At the HSE level, substitutional vanadium on the Ir site in Cu3Au-type NbIr3 (1 in every 24 substituted) shows a density of states N(E) averaged over approximately E_F ± 0.4 eV of 0.265 states/eV per atom. At the GGA-PBEsol level, TiTa2Si4Ge2 (P1) shows a density of states N(E) averaged over approximately E_F ± 0.4 eV of 0.280 states/eV per atom and an alloy formation enthalpy from the C222 parent compounds TiTa2Ge6 and TiTa2Si6 of 16.00 meV per atom. At the GGA-PBEsol level, a neutral Fe vacancy defect (Vac_{Fe}) in Mg2Fe3P (R-3m) (supercell size: 24 atoms) (remark: not the ground state) shows a density of states N(E) averaged over approximately E_F ± 0.4 eV of 0.782 states/eV per atom, a near-E_F spin polarization of -34.06 %, a total magnetic moment per cell of 17.07 μ_B and a largest local spin magnetic moment μ_spin of 1.731 μ_B. At the r²SCAN level, substitutional P on the N site (P_{N}) (site 2 of 4) in ZrTi2N3 (P-3m1) (1 in every 24 substituted) shows a density of states N(E) averaged over approximately E_F ± 0.4 eV of 0.382 states/eV per atom. According to r²SCAN, substitutional Fe on the Si site (Fe_{Si}) in Hf5Si3 (P63/mcm) (1 in every 12 substituted) (remark: doubtful) has a density of states N(E) averaged over approximately E_F ± 0.4 eV of 0.512 states/eV per atom, a total magnetic moment per cell of 2.582 μ_B and a largest local spin magnetic moment μ_spin of 2.515 μ_B. According to OFR2, a neutral N interstitial in Sc2Pd5Al (Pbam) (32-atom cell) has a density of states N(E) averaged over approximately E_F ± 0.4 eV of 0.400 states/eV per atom. At the rev-vdW-DF2 level, substitutional Ag on the Pt site (Ag_{Pt}) (site 3 of 3) in Y2Pt3Pd3 (Pmmm) (1 in every 12 substituted) shows a density of states N(E) averaged over approximately E_F ± 0.4 eV of 0.603 states/eV per atom. At the GGA-PBEsol level, neutral antisite Al on the Ga sublattice (Al_{Ga}) (4-fold site) in Ba2AuGa3Al4 (P-4m2) (supercell size: 30 atoms) shows a density of states N(E) averaged over approximately E_F ± 0.4 eV of 0.357 states/eV per atom.